Computed values

HfCl4 (P2/c) | r2SCAN+D3(BJ) | computed smallest valence-to-conduction band gap at the same k-point: 4.427 eV
Ir₅Ru (C2/m, #12), -1.2% uniaxial deformation along [001] | r²SCAN | longest center-to-vertex distance in the Ru coordination polyhedron: 2.727 Å | average lateral strain: 0.274 %
IrLaPb₂O₆ (R-3, #148) | HSEsol | computed E_g: 0.00 eV
AuO₂ (Fm-3m, #225) | r²SCAN (remark: doubtful: it includes the strain energy of another functional's geometry) | formation energy per atom: 0.49 eV per atom
PtB (P6₃/mmc, #194), lattice fixed to that of LiB | optB88-vdW | electronic DOS in a window of about ±0.2 eV centered on the Fermi energy: 0.364 states/eV per atom | average Fermi velocity: 6.328 10⁵ m/s
ReO3-type WO₃, biaxial ε_∥ = -0.5%, (001) plane | GGA-PBEsol (remark: doubtful) | minimum optical phonon frequency ω_min at the Γ point (imaginary modes negative): -306.1 cm^-1
LaBi2 (Cmce) | GGA-PBEsol | volume: 31.8 Å^3/atom
Ti4NiCu3Al4 (Pm), -1.5% biaxial strain in the (001) plane | GGA-PBE | electronic DOS in a window of about ±0.4 eV centered on the Fermi energy: 0.833 states/eV per atom | degree of spin polarisation around E_F: 2.70 % | largest atomic spin magnetic moment: 0.798 μ_B | E(ε) − E(0): 5.843 meV per atom | average of the two in-plane principal stresses (tension taken as positive): -4.203 GPa
NiPt₂Fe₆Mn (P4mm, #99) | GGA-PBEsol (remark: doubtful) | electronic DOS in a window of about ±0.2 eV centered on the Fermi energy: 0.879 states/eV per atom | degree of spin polarisation around E_F: -24.58 % | largest atomic spin magnetic moment: 2.788 μ_B
Al₂ScBiO₆ (I-42m, #121), under 4 GPa | GGA-PBEsol | cell parameter a: 5.150 Å | cell length c: 7.415 Å | calculated density: 6.822 g/cm³ | mean nearest-neighbour distance: 1.955 Å
zinc-blende InP (F-43m, #216), -1.5% [110] uniaxial strain, lateral dimensions fixed | Vashishta (force field) | minimum optical phonon frequency ω_min at the Γ point (imaginary modes negative): 330.8 cm^-1
Ti₂YLaO₆ (P4/mmm, #123) | MACE-MPA-0 (machine-learned potential) | elastic stiffness constant C44: 57.31 GPa
Sc2InBN4 (R-3m) | GGA-PBEsol | calculated density: 5.606 g/cm³ | mean nearest-neighbour distance: 2.132 Å | cell parameter a: 3.091 Å | cell length c: 29.16 Å | mean distance d_avg of the 6 nearest atoms from the B site: 2.015 Å
Nb₃TaO₈ (Cmmm, #65) | SevenNet-0 (machine-learned potential) | bulk modulus K: 218 GPa
In2Ga3P5 (R3m) | GGA-PBEsol | formation energy per atom: -0.29 eV per atom
Mg2SnPBr3 (P4/mmm) | PBE+D3 | volume: 26.0 Å^3/atom